Simulation summary

| compound | space group | case | method | electron work function [eV] |
|---|---|---|---|---|
| Al3MnTh2 (11-20) | P63/mmc, no. 194 | - | DFT-r2SCAN | 3.8 |
| WTa3 (310) | Pm-3n, no. 223 | - | DFT-r2SCAN | 4.1 |
| ReWC2 (10-10) | P63/mmc, no. 194 | - | DFT-r2SCAN | 4.9 |
| Sc2MnCo3 | P63/mmc | (10-12) surface | r²SCAN+rVV10 | 3.5 |
| AlFe4GeO8 (100) | P213, no. 198 | - | DFT-r2SCAN | 4.3 |
| LiTa3N4 | Pmma | (011) surface | DFT-r2SCAN | 3.8 |
| InFeRh2 (110) | Fm-3m, no. 225 | - | DFT-r2SCAN | 4.6 |
| TaMn | Pm-3m | (110) surface, no spin | DFT-r2SCAN | 4.7 |
| NiAs-type chromium monoselenide (10-12) | P63/mmc, no. 194 | - | r²SCAN+rVV10 | 4.2 |
| Co4Fe4C (312) | I4/mmm, no. 139 | - | DFT-r2SCAN | 4.3 |
| Co4MnTiGe2 (102) | I41/amd, no. 141 | - | DFT-r2SCAN | 4.5 |
| Al2Co2Si (0001) | P-3m1, no. 164 | without spin polarization | DFT-r2SCAN | 4.4 |